Simulation summary

Formula	Space group	Functional	Result
Ba$_6$ZnRu$_2$O$_{12}$	#12	r2SCAN shifted to the HSE06 gap	static index of refraction (electronic only) 2.26; electronic part of the relative permittivity (ε$_{el}$) 5.11; n(589 nm) 2.42; long-wavelength Δn 0.068; birefringence (λ = 589 nm) 0.142; constringence 7.3
Sr$_2$Cu$_2$SeSF$_2$	#99	r2SCAN shifted to the HSE06 gap	static index of refraction (electronic only) 2.25; electronic part of the relative permittivity (ε$_{el}$) 5.08; n(589 nm) 2.38; long-wavelength Δn 0.125; birefringence (λ = 589 nm) 0.178; photon energy hν at the 1 per micron onset of direct absorption 2.71 eV
Cs$_2$Th$_2$S$_5$	#64	r2SCAN+rVV10 shifted to the HSE06 gap	static index of refraction (electronic only) 2.37; electronic part of the relative permittivity (ε$_{el}$) 5.63; n(589 nm) 2.53; long-wavelength Δn 0.187; birefringence (λ = 589 nm) 0.259; photon energy hν at the 1 per micron onset of direct absorption 3.05 eV
KSrP	Pnma	r2SCAN+rVV10 shifted to the HSE06 gap	static index of refraction (electronic only) 2.32; electronic part of the relative permittivity (ε$_{el}$) 5.37; n(589 nm) 2.71; long-wavelength Δn 0.041; birefringence (λ = 589 nm) 0.040; photon energy hν at the 1 per micron onset of direct absorption 2.19 eV
K$_3$CoO$_3$	#176	r2SCAN+U shifted to the HSE06 gap	static index of refraction (electronic only) 1.69; electronic part of the relative permittivity (ε$_{el}$) 2.85; n(589 nm) 1.74; long-wavelength Δn 0.179; birefringence (λ = 589 nm) 0.217; constringence 19
CaS$_2$ (calcium disulfide)	#140	r2SCAN shifted to the HSE06 gap	static index of refraction (electronic only) 2.35; electronic part of the relative permittivity (ε$_{el}$) 5.51; n(589 nm) 2.46; long-wavelength Δn 0.309; birefringence (λ = 589 nm) 0.356; photon energy hν at the 1 per micron onset of direct absorption 3.24 eV
K$_2$TlScBr$_6$	#146	r2SCAN+rVV10 shifted to the HSE06 gap	static index of refraction (electronic only) 1.84; electronic part of the relative permittivity (ε$_{el}$) 3.37; n(589 nm) 1.90; long-wavelength Δn 0.017; birefringence (λ = 589 nm) 0.018; constringence 19
NaSn$_2$Cl$_5$	#58	r2SCAN+rVV10 shifted to the HSE06 gap	static index of refraction (electronic only) 2.05; electronic part of the relative permittivity (ε$_{el}$) 4.20; n(589 nm) 2.13; long-wavelength Δn 0.083; birefringence (λ = 589 nm) 0.104; constringence 17
CsCaNdBr$_6$	#163	r2SCAN+rVV10 shifted to the HSE06 gap	static index of refraction (electronic only) 1.71; electronic part of the relative permittivity (ε$_{el}$) 2.93; n(589 nm) 1.74; long-wavelength Δn 0.002; birefringence (λ = 589 nm) 0.002; constringence 31
C$_2$H$_4$O$_6$P$_2$Sn$_2$	#14	r2SCAN+rVV10 shifted to the HSE06 gap	static index of refraction (electronic only) 1.84; electronic part of the relative permittivity (ε$_{el}$) 3.39; n(589 nm) 1.88; long-wavelength Δn 0.027; birefringence (λ = 589 nm) 0.032; constringence 31
Fr$_3$Ca$_2$I$_2$Cl$_5$	#139	r2SCAN shifted to the HSE06 gap+SOC	static index of refraction (electronic only) 1.76; electronic part of the relative permittivity (ε$_{el}$) 3.08; n(589 nm) 1.79; long-wavelength Δn 0.015; birefringence (λ = 589 nm) 0.017; constringence 34
C$_2$H$_4$N$_4$O$_2$S$_2$	#14	r2SCAN+rVV10 shifted to the HSE06 gap	static index of refraction (electronic only) 1.80; electronic part of the relative permittivity (ε$_{el}$) 3.25; n(589 nm) 1.85; long-wavelength Δn 0.125; birefringence (λ = 589 nm) 0.119; constringence 23
Ca$_3$C$_3$Se	#1	r2SCAN shifted to the HSE06 gap	static index of refraction (electronic only) 2.50; electronic part of the relative permittivity (ε$_{el}$) 6.24; n(589 nm) 2.96; long-wavelength Δn 0.642; birefringence (λ = 589 nm) 1.287; photon energy hν at the 1 per micron onset of direct absorption 2.04 eV
Gd$_6$SeO$_{12}$	#148	r2SCAN shifted to the HSE06 gap	static index of refraction (electronic only) 2.00; electronic part of the relative permittivity (ε$_{el}$) 4.00; n(589 nm) 2.04; long-wavelength Δn 0.004; birefringence (λ = 589 nm) 0.000; constringence 38
Y$_5$AgSe$_8$	#216	r2SCAN+rVV10 shifted to the HSE06 gap	static index of refraction (electronic only) 2.44; electronic part of the relative permittivity (ε$_{el}$) 5.97; n(589 nm) 2.63; photon energy hν at the 1 per micron onset of direct absorption 2.68 eV; theoretical E$_{onset}$ − E$_g$ 0.14 eV; photon energy hν at the 10 per micron onset of direct absorption 3.48 eV
HoBi$_2$O$_4$Cl	#123	r2SCAN shifted to the HSE06 gap	static index of refraction (electronic only) 2.22; electronic part of the relative permittivity (ε$_{el}$) 4.91; n(589 nm) 2.30; long-wavelength Δn 0.080; birefringence (λ = 589 nm) 0.073; photon energy hν at the 1 per micron onset of direct absorption 2.92 eV
NaAlNpO5	C2/c	r2SCAN shifted to the HSE06 gap	static index of refraction (electronic only) 1.92; electronic part of the relative permittivity (ε$_{el}$) 3.69; n(589 nm) 1.97; long-wavelength Δn 0.055; birefringence (λ = 589 nm) 0.070; constringence 24
Er(ClO$_4$)$_3$	#176	r2SCAN shifted to the HSE06 gap	static index of refraction (electronic only) 1.66; electronic part of the relative permittivity (ε$_{el}$) 2.77; n(589 nm) 1.68; long-wavelength Δn 0.005; birefringence (λ = 589 nm) 0.005; constringence 67
TlCeSn$_2$Br$_8$	#10	r2SCAN+U shifted to the HSE06 gap	static index of refraction (electronic only) 2.00; electronic part of the relative permittivity (ε$_{el}$) 4.01; n(589 nm) 2.08; long-wavelength Δn 0.042; birefringence (λ = 589 nm) 0.047; constringence 18
NaBaBSe$_3$	#12	r2SCAN+rVV10 shifted to the HSE06 gap	static index of refraction (electronic only) 2.22; electronic part of the relative permittivity (ε$_{el}$) 4.94; n(589 nm) 2.34; long-wavelength Δn 0.296; birefringence (λ = 589 nm) 0.367; constringence 13
TlCaLaBr6	P-31c	r2SCAN shifted to the HSE06 gap+SOC	static index of refraction (electronic only) 1.82; electronic part of the relative permittivity (ε$_{el}$) 3.33; n(589 nm) 1.87; long-wavelength Δn 0.021; birefringence (λ = 589 nm) 0.022; constringence 27
C$_6$H$_{15}$BaO$_{13}$P$_3$	#2	r2SCAN+rVV10 shifted to the HSE06 gap	static index of refraction (electronic only) 1.66; electronic part of the relative permittivity (ε$_{el}$) 2.75; n(589 nm) 1.68; long-wavelength Δn 0.145; birefringence (λ = 589 nm) 0.165; constringence 35
Ca$_4$HfN$_4$	#2	r2SCAN shifted to the HSE06 gap	static index of refraction (electronic only) 2.30; electronic part of the relative permittivity (ε$_{el}$) 5.30; n(589 nm) 2.46; long-wavelength Δn 0.033; birefringence (λ = 589 nm) 0.063; photon energy hν at the 1 per micron onset of direct absorption 2.81 eV
PrMoO$_4$	#15	r2SCAN+U shifted to the HSE06 gap	static index of refraction (electronic only) 2.24; electronic part of the relative permittivity (ε$_{el}$) 5.02; n(589 nm) 2.35; long-wavelength Δn 0.107; birefringence (λ = 589 nm) 0.112; photon energy hν at the 1 per micron onset of direct absorption 2.21 eV
La4MnSe7	Cm	r2SCAN+rVV10 shifted to the HSE06 gap	static index of refraction (electronic only) 2.66; electronic part of the relative permittivity (ε$_{el}$) 7.09; n(589 nm) 2.92; long-wavelength Δn 0.065; birefringence (λ = 589 nm) 0.097; photon energy hν at the 1 per micron onset of direct absorption 2.21 eV
Li$_2$Cu$_2$O(SO$_4$)$_2$	#77	r2SCAN shifted to the HSE06 gap	static index of refraction (electronic only) 1.69; electronic part of the relative permittivity (ε$_{el}$) 2.86; n(589 nm) 1.73; long-wavelength Δn 0.124; birefringence (λ = 589 nm) 0.158; constringence 24
C24H8O6	P21/c	r2SCAN+rVV10 shifted to the HSE06 gap	static index of refraction (electronic only) 2.35; electronic part of the relative permittivity (ε$_{el}$) 5.52; n(589 nm) 1.93; long-wavelength Δn 1.115; birefringence (λ = 589 nm) 0.735; photon energy hν at the 1 per micron onset of direct absorption 1.61 eV
C$_{31}$H$_{24}$N$_9$O	#1	r2SCAN+rVV10 shifted to the HSE06 gap	static index of refraction (electronic only) 2.41; electronic part of the relative permittivity (ε$_{el}$) 5.81; long-wavelength Δn 1.046; birefringence (λ = 589 nm) 0.706; photon energy hν at the 1 per micron onset of direct absorption 0.53 eV; theoretical E$_{onset}$ − E$_g$ 0.01 eV
Na6VH8	Fm-3m	r2SCAN shifted to the HSE06 gap	static index of refraction (electronic only) 1.64; electronic part of the relative permittivity (ε$_{el}$) 2.70; n(589 nm) 1.68; constringence 23; photon energy hν at the 1 per micron onset of direct absorption 3.96 eV; theoretical E$_{onset}$ − E$_g$ 0.67 eV
CaZn$_2$(O$_2$)(PO$_4$)$_2$	#60	r2SCAN shifted to the HSE06 gap	static index of refraction (electronic only) 1.58; electronic part of the relative permittivity (ε$_{el}$) 2.50; n(589 nm) 1.60; long-wavelength Δn 0.018; birefringence (λ = 589 nm) 0.021; constringence 47
Sr$_2$InSbO$_6$	#12	r2SCAN shifted to the HSE06 gap	static index of refraction (electronic only) 1.92; electronic part of the relative permittivity (ε$_{el}$) 3.67; n(589 nm) 1.95; long-wavelength Δn 0.021; birefringence (λ = 589 nm) 0.022; constringence 33
GdPuO4	I41/amd	r2SCAN shifted to the HSE06 gap	static index of refraction (electronic only) 2.53; electronic part of the relative permittivity (ε$_{el}$) 6.39; n(589 nm) 3.08; long-wavelength Δn 0.106; birefringence (λ = 589 nm) 0.572; photon energy hν at the 1 per micron onset of direct absorption 2.02 eV